DFT results

Crystal, Case, Theory, Remark, Result
gas-phase dissociation Ir(thd)(CO)2⁺ → Ir(CO)2 + thd⁺ (rearranged), "thd: 2,2,6,6-tetramethyl-3,5-heptanedionato", ωB97M-V//ωB97X-D3(BJ), not checked against measurements, E_diss at 0 K 2.73 eV
AlN(0001) with 75% of the top-layer Al atoms terminated by OH and 25% by H₂O, "etch step *Al + *OH + HF(g) + NH3(g) → *Al-F + H2O(g) + NH3(g) (HF turning OH into H2O, with NH3 as the proton's relay), periodic slab with a lateral area of 1.00 nm²", r2SCAN+rVV10, "other bonds change too; the polar slab has an unscreened field; the surface is metastable, as it has a lower form", Al-F distance in the product between the atoms that were meant to bond 3.33 Å